First-principles data

the Ba-Rh-Zn compound Ba₂Rh₂Zn [R3̄m, rhombohedral] was studied in PET-OMat-S (machine-learned potential), where its elastic stiffness coefficient c11 equals 69.46 GPa, its elastic stiffness coefficient c12 equals 28.78 GPa, its elastic stiffness coefficient c13 equals -1.04 GPa, its elastic stiffness coefficient c33 equals 19.01 GPa and its elastic stiffness coefficient c44 equals -1.06 GPa.
Within PET-OMAD-S (machine-learned potential), Ba₃MgC₄N₈ [R3̄m, rhombohedral] is found to have an elastic stiffness coefficient c11 of 83.87 GPa, an elastic stiffness coefficient c12 of 36.01 GPa, an elastic stiffness coefficient c13 of 46.19 GPa, an elastic stiffness coefficient c33 of 105.6 GPa, an elastic stiffness coefficient c44 of -4.48 GPa and an ω_max(Γ) of the simulation cell of 2077 1/cm.
InAlPb2 [P4/mmm] was studied in PET-MAD-S 1.6 (machine-learned potential), where its elastic stiffness coefficient c11 equals 41.79 GPa, its elastic stiffness coefficient c12 equals 29.55 GPa, its elastic stiffness coefficient c13 equals 29.51 GPa, its elastic stiffness coefficient c33 equals 39.28 GPa and its elastic stiffness coefficient c44 equals 8.99 GPa.
Within GGA-PBEsol, Rb₅KSOTe [P4mm, tetragonal] is found to have an elastic stiffness coefficient c11 of 22.15 GPa, an elastic stiffness coefficient c12 of 4.45 GPa, an elastic stiffness coefficient c13 of 10.55 GPa, an elastic stiffness coefficient c33 of 26.46 GPa and an elastic stiffness coefficient c44 of -2.20 GPa.